First-principles data

Within MACE-MPA-0 (machine-learned potential), NaK3Br4 (#65) is found to have an elastic Debye temperature of 172.1 K. Within PET-MAD-S 1.6 (machine-learned potential), In5PAs2Sb2 (Imm2) is found to have an elastic Debye temperature of 220.2 K. In3AlAs2Sb2 (#25) was studied in GGA-PBEsol, where its elastic Debye temperature equals 229.7 K. ZnSnF6 (#149) was studied in vdW-DF2, where its elastic Debye temperature equals 332.0 K. Within GGA-PBEsol, RhSc3S6 (#148) is found to have an elastic Debye temperature of 435.4 K. Within GGA-PBEsol, Rb2TaNbS6 (#44) is found to have an elastic Debye temperature of 185.1 K. Zn5SSe3Te (R3m) was studied in GGA-PBEsol, where its elastic Debye temperature equals 272.5 K. Hg2SiS4 (#121) was studied in GGA-PBEsol, where its elastic Debye temperature equals 189.4 K. Within GGA-PBEsol, Mg3CaO4 (#47) is found to have an elastic Debye temperature of 822.3 K. Within GGA-PBEsol, PtLi2In (#123) is found to have an elastic Debye temperature of 255.9 K. Within GGA-PBEsol, Li2Mg2AsP (P-4m2) (1 + 1 superlattice) is found to have an elastic Debye temperature of 497.1 K. Sc3Co6Cd2In (#12) was studied in PET-OMat-S (machine-learned potential), where its elastic Debye temperature equals 350.9 K. Within r²SCAN, NiAl5 (#12) is found to have an elastic Debye temperature of 510.2 K. Within GGA-PBEsol, Na3LiSe2 (#115) is found to have an elastic Debye temperature of 258.4 K. CaLaS2 (#123) was studied in GGA-PBEsol, where its elastic Debye temperature equals 366.7 K. Within GGA-PBEsol, BaAs2N (#12) is found to have an elastic Debye temperature of 225.3 K.